At the r2SCAN level, the TiNiCu2 (001) surface in I4/mmm (no spin) shows a γ_surf of 2.0 J/m^2.
According to r²SCAN+rVV10, the K2PbSnI2Cl4 (111) surface in P2_1/c has a γ_surf of 0.2 J/m^2.
At the r²SCAN+rVV10 level, the (100) surface of Mg15ZnO16 in Im-3m shows a γ_surf of 1.2 J/m^2.
At the r2SCAN level, the Mg4TiPd5 (110) surface in Cmmm shows a γ_surf of 1.4 J/m^2.
According to r2SCAN, the (01-12) surface of Rb2Ba2Ca3H12 in R-3 has a γ_surf of 0.4 J/m^2.
At the r²SCAN+rVV10 level, the (110) surface of Mg2ZnWN4 in Pmn21 shows a γ_surf of 1.4 J/m^2.
According to r²SCAN+U, the CuAl2O4 (211) surface in I4_1/amd (remark: may be polar) has a γ_surf of 1.7 J/m^2.
According to r2SCAN, the Mg11BeSnSi11As24 (001) surface in P1 has a γ_surf of 0.8 J/m^2.